DFT results

According to HSE06 on r2SCAN geometries, an O atom (neighbours Zn at 1.86 Å (which has 3 O), Ga at 1.88 Å (3 O), Zn at 1.93 Å (4 O); 2.49 Å from the defect) at an O vacancy (charge +1; the missing O was bonded to 1 Ga and 2 Zn; nearest metals Ga at 1.6 Å, Zn at 2.0 Å, Zn at 2.4 Å, Ga at 2.7 Å and Ga at 2.7 Å) in amorphous InGaZnO4 quenched at 270 K/ps (remark: not checked against measurements; a learned potential made the glass; this form is never the stable one in HSE06) has a ¹⁷O Fermi contact term of -79.0 MHz, a smallest-magnitude ¹⁷O A-tensor principal component of -66.0 MHz, a principal value of A(¹⁷O) with the second-largest magnitude of -67.0 MHz and a largest-magnitude principal component of the oxygen-17 hyperfine interaction of -104 MHz.